{"compound": "(001) PtPS surface", "space_group": "#198", "system": "8.7 Å thick film", "method": "r2SCAN+D3(BJ)", "surface energy [J/m²]": 0.67}
{"compound": "(110) CaY₄Rh₅ surface", "space_group": "#123", "system": "7.2 Å thick film", "method": "PET-OMat-S (machine-learned potential)", "surface energy [J/m²]": 1.18}
{"compound": "(010) LaPTe surface", "space_group": "#62", "system": "4.0 Å thick film", "method": "SevenNet-l3i5 (machine-learned potential)", "surface energy [J/m²]": 0.47}
{"compound": "(10-11) Y₄SeS₂ surface", "space_group": "#166", "system": "10.0 Å thick film", "method": "r2SCAN+D3(BJ)", "surface energy [J/m²]": 1.29}
{"compound": "(110) Ti₄NbRu₅ surface", "space_group": "#123", "system": "8.7 Å thick film", "method": "MACE-MPA-0 (machine-learned potential)", "surface energy [J/m²]": 2.28}
{"compound": "(010) Zn₃SSe₂ surface", "space_group": "#9", "system": "11.8 Å thick film", "method": "PET-OMat-S (machine-learned potential)", "surface energy [J/m²]": 0.35}
{"compound": "(110) VRh₄Pt₄ surface", "space_group": "#139", "system": "5.8 Å thick film", "method": "DFT (r2SCAN)", "surface energy [J/m²]": 2.10}
{"compound": "(11-20) HfZrNb₂N₄ surface", "space_group": "#156", "system": "4.6 Å thick film", "method": "DFT (r2SCAN)", "surface energy [J/m²]": 2.51}